crystal  case  functional  remark  initial-state Ga 1s binding-energy shift (relative to its element's mean in the defect-free film) [eV]  initial-state Ga 1s binding-energy shift (relative to the same atom without the defect) [eV]
amorphous InGaZnO4  Ga atom (bonded to 4 O; 3.83 Å from the defect) at interstitial H (charge -1; as H on metal; nearest metals Ga at 1.8 Å, In at 2.0 Å, Ga at 2.9 Å, In at 2.9 Å and In at 3.0 Å)  r²SCAN  not checked against measurements; a learned potential made the glass; usually not the lowest form at this charge; without the cell's charged background, about 0.2 eV higher per unit of positive charge; with the core hole its sign may differ  0.04  -0.06